Computed values

| Crystal | Symmetry | Method | Result |
|---|---|---|---|
| triclinic C6H10N4O | P-1, triclinic | r2SCAN+rVV10 | average electron effective mass 8.90 m_0 |
| tetragonal O4RuTa | I41md, tetragonal | r2SCAN meta-GGA | imaginary part of the interband dielectric function at 0.5 eV 9.9; imaginary part of the interband dielectric function at 0.75 eV 8.1; imaginary part of the interband dielectric function at 1 eV 10; imaginary part of the interband dielectric function at 1.25 eV 4.6; imaginary part of the interband dielectric function at 1.5 eV 1.3; imaginary part of the interband dielectric function at 2 eV 0.66 |
| triclinic C8H11ClN4S | P-1, triclinic | r2SCAN+rVV10 | ⟨V_Bader⟩(C) 8.4 Å3; ⟨V_Bader⟩(H) 6.2 Å3; ⟨V_Bader⟩(N) 14.2 Å3; ⟨V_Bader⟩(S) 25.5 Å3; ⟨V_Bader⟩(Cl) 29.4 Å3 |
| SbS6IF6 | P2/c | r2SCAN+rVV10 | energy above the hull (EAH) 7 meV per atom; cohesive energy (E_coh) 3.25 eV per atom; D_calc 3.20 g/cm³; ΔEf with SOC -1.243 eV per atom |
| cubic HfInRu2 | Fm-3m, cubic | r2SCAN meta-GGA | Bader partial charge averaged over Ru sites -1.01 e; Bader partial charge averaged over Hf sites 1.62 e; Bader partial charge averaged over In sites 0.40 e |
| orthorhombic ordered Hf0.75Ti0.25In | Pmna, orthorhombic | r2SCAN meta-GGA | shortest Hf–In distance 3.10 Å; shortest Hf–Ti distance 3.10 Å; closest In–In contact distance 3.10 Å |
| monoclinic ordered AgTe0.5S0.5 | C2, monoclinic | r2SCAN meta-GGA | spectral width of the hyperbolic regime 0.42 eV; average interband ε₂ between 800 and 2500 nm 17 |
| orthorhombic Cl5K2Pu | Pnma, orthorhombic | r2SCAN+rVV10 | electron m* (∥ b) 2.6 m_0 |
| hexagonal Bi5InNb3 | P6/mmm, hexagonal | r2SCAN+rVV10 | L* value 76; a* -1; CIELAB b* (+ yellow, − blue) -3; chroma C* 3 |
| hexagonal CuDySn | P63mc, hexagonal | r2SCAN meta-GGA | 5p orbital population per Sn atom (occupied states) 3.3; centre of gravity of the occupied Sn 5p states with respect to the Fermi energy -2.71 eV |
| tetragonal MoRhV | P4/nmm, tetragonal | r2SCAN meta-GGA | L* value 84; a* -1; CIELAB b* (+ yellow, − blue) 0.00; chroma C* 1 |
| orthorhombic B4PuW | Pbam, orthorhombic | r2SCAN meta-GGA | density of electronic states at εF 0.39 per eV per atom |
| Hf4ZrN6 | Cmcm | r2SCAN meta-GGA | average interband ε₂ between 800 and 2500 nm 16 |
| AuGeBi | C2 | r2SCAN+rVV10 | V/N 25.7 Å³/atom |
| NdCuIn | P-62m | r2SCAN meta-GGA | unscreened Drude plasma frequency ħω_p 3.08 eV; minimum unscreened plasma energy over polarizations 2.40 eV; ħω of the lowest plasmon 12.59 eV; solar energy absorption of an opaque layer 44 %; daylight transmittance of a 10 nm film 22 %; spectral width of the hyperbolic regime 0.00 eV |
| Ba2AcNpO6 | P21/c | r2SCAN meta-GGA | electron m* (∥ b) 35 m_0 |